- Ag at the Σ19 (331)[1-10] symmetric tilt grain boundary in fcc Cu, solute coverage of 0.9 nm⁻²: r2SCAN (remark: this method missed its lab check) segregation energy at the most favorable segregation site, referenced to the lowest-energy bulk Cu site (negative means segregation is favorable) -0.34 eV